Computed values

- bixbyite In2O3, O-site P, charge +3, P relaxed off the site, like an interstitial beside a vacancy, no free-carrier scattering, 1e20 defects/cm³: PBEsol (partly with r2SCAN force constants) + T-matrix and Boltzmann transport (remark: the same calculation in r2SCAN missed its lab check on dopants that give free carriers; the defect's scattering is probably a little low) κph at T = 200 K 8.77 W/(m·K), κph at T = 400 K 5.39 W/(m·K), κph at T = 600 K 4.13 W/(m·K)
- B4 OZn, Zn-site Ce, charge +2, no free-carrier scattering, 1e20 defects/cm³, averaged over directions: HSE06 (partly with r2SCAN force constants) + T-matrix and Boltzmann transport (remark: the same calculation in r2SCAN missed its lab check on dopants that give free carriers; the defect's scattering is probably a little low) κph at T = 200 K 33.0 W/(m·K), κph at T = 400 K 19.4 W/(m·K), κph at T = 600 K 13.7 W/(m·K)
- 4H-CSi, N interstitial, 4H polytype, charge -1, no free-carrier scattering, 1e20 defects/cm³, averaged over directions: PBEsol (partly with r2SCAN force constants) + T-matrix and Boltzmann transport (remark: the same calculation in r2SCAN missed its lab check on dopants that give free carriers; the defect's scattering is probably a little low; from a small supercell, whose images affect the defect strongly) κph at T = 200 K 238 W/(m·K), κph at T = 400 K 123 W/(m·K), κph at T = 600 K 87.0 W/(m·K)